Calculated properties

Formula, Symmetry, Functional, Maximum local spin magnetic moment μ_spin within a sphere [Bohr magnetons]
RuFeVSi, "F-43m, cubic", r²SCAN, 1.91
PuTl3K2O6, "C2/m, monoclinic", r2SCAN+U, 1.21